| crystal | space group | system | functional | remark | result |
|---|---|---|---|---|---|
| orthorhombic CoMnNi$_2$ | Pmmm, No. 47 | -2.4% isotropic strain within the (001) plane | DFT-PBEsol | not the ground state; doubtful | minimum first-shell coordination distance d$_{min}$ of Ni 2.410 Å |
| monoclinic IrNi$_2$PtSi$_4$ | Pm, No. 6 | - | DFT-PBEsol | - | minimum first-shell coordination distance d$_{min}$ of Ni 2.277 Å; maximum first-shell bond length around nickel 2.851 Å |
| monoclinic Ni$_5$Pt | P2/m, No. 10 | - | DFT-PBE | - | minimum first-shell coordination distance d$_{min}$ of Ni 2.470 Å; maximum first-shell bond length around nickel 2.605 Å |
| monoclinic NiPS$_3$ | C2/m, No. 12 | - | rVV10 | - | minimum first-shell coordination distance d$_{min}$ of Ni 2.465 Å; maximum first-shell bond length around nickel 2.467 Å |